DFT results

Na2Cd2SSe2 (space group #12); optB86b-vdW; electron effective mass m*: 0.17 m0
In6PSb5 (space group #21); DFT (r2SCAN) (remark: without LO-TO splitting); ω_max(Γ): 285 cm-1